Computed values

Calculations on the reaction O-[C4H12NSi]* + WF6 → O-WF5* + [C4H12NSi]F at a full inhibitor layer of bis(dimethylamino)dimethylsilane (bound by SiMe2(NMe2)2 + H* → SiC4H12N* + C2H7N; 1.8 per nm²) on a-Al2O3 slab with 7.2 surface OH per nm² (1.11 nm² supercell) with optB88-vdW//r2SCAN+rVV10 (remark: not checked against measurements; an unconfirmed saddle; one patch of a glass that a learned potential made; the slab has a lower form) yield a ΔE‡ relative to the separated reactants of 0.81 eV and an E_a from the adsorbed state of 1.30 eV.
Calculations on the point defect Al_Si in 4H-carborundum (P63mc, hexagonal) (4H polytype, Si(h) site, q = -1, no phonon-carrier scattering, defect concentration 1×10²⁰ cm⁻³, directionally averaged) with r2SCAN + T-matrix and Boltzmann transport (remark: this method missed its lab check on dopants that give free carriers; the defect's scattering is probably a little low) yield a phonon thermal conductivity at 300 K with defect-induced force-constant changes but no mass difference of 381 W/(m·K).
With LAK on r2SCAN geometries, we obtain for the 60 Zn atoms in amorphous GaZnO_x (Ga/Zn = 1/5) (non-defective cell, melt-quench realization 1) (remark: such values missed their lab check; a learned potential made the glass) a mean absolute ⁶⁷Zn quadrupolar coupling constant C_Q over all sites of 22.7 MHz, a mean zinc-67 quadrupolar coupling magnitude C_Q for the 3 atoms with 3 oxygen nearest neighbours of 52.4 MHz, a mean zinc-67 quadrupolar coupling magnitude C_Q for the 54 atoms with 4 oxygen nearest neighbours of 21.2 MHz and a mean zinc-67 quadrupolar coupling magnitude C_Q for the 3 atoms with 5 oxygen nearest neighbours of 20.5 MHz.
Calculations on an O vacancy near the interface of amorphous Al2O3 on amorphous InGa3Zn2O8 (3.9 Å into the amorphous InGa3Zn2O8 from interface 2, at a site bonded to 2 Ga + 1 Zn) with hybrid DFT (HSE06) (remark: one site in one model; one charge is only metastable; the glass itself may hold the carrier; a lower structure may be missing; this method missed its lab check; includes rebonding) yield a charge transition level above the a-InGa3Zn2O8 VBM for +1 → +2, at the fixed geometry of the initial charge state of 0.86 eV, a Franck-Condon shift in the final state of the +1 → +2 charge transition of 2.41 eV and a mass-weighted structural difference between the equilibrium geometries in charge states +2 and +1 of 16.6 amu^½ Å.
With HISS, we obtain for V_O–2H complex in low-density a-InGaZnO4 (4.75 g/cm³) (remark: a learned potential made the glass; not checked against measurements; a larger cell would probably lower r2SCAN's barrier at some sites) a standard deviation among sites of the lowest energy barrier for two metal-bonded hydrogen atoms to combine into H2 in a single hop (charge 0) of 0.30 eV and a between-site standard deviation of the minimum single-jump migration energy E_m for going from two H on metal atoms to one on metal and one in an OH group at charge 0 of 0.47 eV.
Calculations on the point defect Si_Zr in m-zirconium(IV) oxide (μ_tot(q = +1) = 1 μB, μ_tot(q = 0) = 0 μB, q = +1 in a metastable atomic configuration) with HISS (remark: the host also self-traps holes; such barriers missed their lab check, and real ones can be far lower) yield an E_b,p (classical, CC diagram, q = 0 before capture) of 0.01 eV and a Marcus barrier height for hole trapping at the defect with charge 0 of 0.01 eV.
Calculations on SiH3(NiPr2) adsorbed on hydroxylated wurtzite ZnO(10-10), with 3.0 terminal OH, 3.0 bridging OH and 3.0 H2O per nm² (coverage 0.75 per nm², intact) with r2SCAN+rVV10 (remark: at best metastable, as a reacted form is lower in r2SCAN+rVV10) yield an E_def(surface) of 0.05 eV, an E(adsorbate in adsorbed geometry) − E(relaxed free adsorbate) of 0.04 eV, an interaction energy between the deformed adsorbate and the deformed surface of -0.78 eV and a nonlocal correlation contribution to the adsorption energy (dispersion) of -0.44 eV.
With r2SCAN+rVV10, we obtain for an inhibitor layer of thiophene (bound by thiophene → C4H3S* + ½ H2) on bare Cu(111) slab (inhibitor coverage 0.7 nm⁻² (molecules), 1.48 nm² cell) a mean C-Cu bond length to the surface of 2.18 Å, a mean S-Cu bond length to the surface of 2.40 Å, an average total Bader charge of the largest chemisorbed fragment of a molecule of -0.41 e and a Δμ per cell vs. the uninhibited surface (positive for positive end outward) of 0.42 e Å.